Computed values

| Crystal | Symmetry | Functional | Remark | Result |
|---|---|---|---|---|
| Ba2SrMoO6 | Fm-3m | r2SCAN | - | NN Mo–O separation 1.92 angstrom; NN Sr–O separation 2.38 angstrom; NN Ba–O separation 3.05 angstrom |
| La6AlSe5 (lanthanum aluminum selenide) | C2/m, no. 12 | r²SCAN+rVV10 | - | optical absorption per unit volume of a small spherical particle in water between 400 and 700 nm 24 μm²/μm³; optical absorption per unit volume of a small spherical particle in water between 700 and 1350 nm 15 μm²/μm³ |
| Rb3AuPo | P6_3/m, no. 176 | r²SCAN+rVV10 | - | interband ε2 at 3 eV 3.3; interband ε2 at 5 eV 5.7 |
| PdAu5Zn4 | P4/mmm | r2SCAN | - | unscreened plasma energy of the conduction electrons 8.08 eV; minimum unscreened ħω_p over polarizations 7.57 eV; plasmonic figure of merit −ε′/ε″ at 633 nm 1.4; solar absorptance at zero transmittance 21 %; VLT (10 nm film) 31 %; spectral extent of optical hyperbolicity 0.00 eV |
| Ca4Ni4Ge3 (calcium nickel germanide) | Cmcm, no. 63 | r2SCAN | metallic, and in good metals electrons carry most of the heat | B/G 2.23; vl 4.97 km s⁻¹; transverse elastic wave velocity vt 2.64 km s⁻¹; mean sound speed 2.95 km s⁻¹; characteristic Debye temperature Θ 327 K; minimum lattice thermal conductivity 0.79 W/m-K |
| Sc4GaBiO (scandium gallium bismuth oxide) | Cmcm, no. 63 | r2SCAN | - | number of electrons in occupied 6s states per Bi atom 1.6; bismuth 6s band centre (filled states only, Fermi level at zero) -12.05 eV; number of electrons in occupied 6p states per Bi atom 3.9; bismuth 6p band centre (filled states only, Fermi level at zero) -3.58 eV; number of electrons in occupied 2p states per O atom 4.9; oxygen 2p band centre (filled states only, Fermi level at zero) -6.80 eV |
| Mg6Pd | Cmcm | r2SCAN | - | elastic constant C44 39.5 GPa; elastic constant C55 19.2 GPa; elastic constant C66 31.5 GPa |
| KRe2O4F7 | P2/c | r²SCAN+rVV10 | - | elastic constant C46 -0.2 GPa |
| Ni5Ir intermetallic | Cmmm, no. 65 | r2SCAN | - | L* 86; CIE a* 2; yellowness (b*) 0.00; C* (CIELAB color) 2 |
| Rb3LiNp2S6 (rubidium lithium neptunium sulfide) | C2/m, no. 12 | r²SCAN+rVV10 | - | average volume of rubidium atoms by Bader partitioning 27.2 Å^3; average volume of lithium atoms by Bader partitioning 4.3 Å^3; average volume of neptunium atoms by Bader partitioning 19.3 Å^3; average volume of sulfur atoms by Bader partitioning 33.1 Å^3 |
| bayerite ATH | - | r²SCAN+rVV10 | - | elastic constant C44 57.7 GPa; elastic constant C55 27.7 GPa; elastic constant C66 9.2 GPa; elastic constant C15 18.1 GPa; elastic constant C25 -13.1 GPa; elastic constant C35 -42.9 GPa |
| Ba3LuB9O18 | P63/m | r2SCAN | - | valence-band separation Ev1 − Ev2 0.00 eV |
| Hf2IrGa2 intermetallic | P4/mnc, no. 128 | r2SCAN | - | number of electrons in occupied 4p states per Ga atom 2.4; gallium 4p band centre (filled states only, Fermi level at zero) -3.33 eV |
| Na2ZrI6 (sodium zirconium iodide) | R-3, no. 148 | r²SCAN+rVV10 shifted to the HSE06 gap | - | no(589 nm) 2.35; index of refraction along c at a wavelength of 589 nm 2.41 |
| CuFeTeO6 | P42nm | r²SCAN+U | - | average volume of copper atoms by Bader partitioning 7.8 Å^3; average volume of iron atoms by Bader partitioning 7.3 Å^3; average volume of tellurium atoms by Bader partitioning 8.6 Å^3; average volume of oxygen atoms by Bader partitioning 11.8 Å^3 |
| BaHg2F6 (barium mercury fluoride) | P-31m, no. 162 | r2SCAN | - | Bader partial charge averaged over Ba sites 1.76 e; Bader partial charge averaged over Hg sites 1.32 e; Bader partial charge averaged over F sites -0.73 e |
| Fe2HBr8 | C2/m, no. 12 | r²SCAN+U+rVV10 | - | NN H–Br separation 1.71 angstrom; NN Fe–Br separation 2.29 angstrom |
| Nb6RuPt intermetallic | Pm-3, no. 200 | r2SCAN | - | zz component of the Nb electric-field-gradient tensor in its principal axis system 9.38 ×10²¹ V/m²; electric field gradient asymmetry η at the niobium nucleus 0.36; magnitude of the Nb quadrupole coupling constant 72.6 MHz; highest nuclear quadrupole resonance frequency of niobium 12.0 MHz; zz component of the Ru electric-field-gradient tensor in its principal axis system 0.00 ×10²¹ V/m²; zz component of the Pt electric-field-gradient tensor in its principal axis system 0.00 ×10²¹ V/m² |
| LaZrZn4 intermetallic | P6/mmm, no. 191 | r2SCAN | - | intraband plasma frequency 3.17 eV; RMS Fermi velocity 3.82 ×10⁵ m/s; product of resistivity and mean free path 20.4 ×10⁻¹⁶ Ω m²; ħω_p,min 1.23 eV; max. plasma freq. 3.79 eV; figure of merit ρλ along the optimal transport axis 14.6 ×10⁻¹⁶ Ω m² |
| La2BiCuS5 | Pnma | r2SCAN | - | average volume of lanthanum atoms by Bader partitioning 20.7 Å^3; average volume of bismuth atoms by Bader partitioning 21.3 Å^3; average volume of copper atoms by Bader partitioning 13.3 Å^3; average volume of sulfur atoms by Bader partitioning 25.9 Å^3 |
| CuMn2S4 | Fd-3m | r²SCAN with spin–orbit coupling | - | spin-only saturation magnetization μ₀M_s 0.67 T |
| Na4Ce3SnS8 | R-3m | r2SCAN | - | number of electrons in occupied 3p states per S atom 4.8; sulfur 3p band centre (filled states only, Fermi level at zero) -2.56 eV |
| ScMgIn6 | P4/mmm | r2SCAN | - | intraband plasma frequency 6.44 eV; RMS Fermi velocity 8.57 ×10⁵ m/s; product of resistivity and mean free path 10.7 ×10⁻¹⁶ Ω m²; ħω_p,min 6.37 eV; max. plasma freq. 6.47 eV; figure of merit ρλ along the optimal transport axis 10.7 ×10⁻¹⁶ Ω m² |
| strontium orthogermanate (Sr2GeO4) | P2_1/m, no. 11 | r²SCAN with spin–orbit coupling | - | spin splitting of the valence band 0.00 meV; valence-band spin-splitting strength αv 0.00 eV Å; conduction band spin-splitting energy 0.00 meV; conduction-band spin-splitting constant α 0.00 eV Å |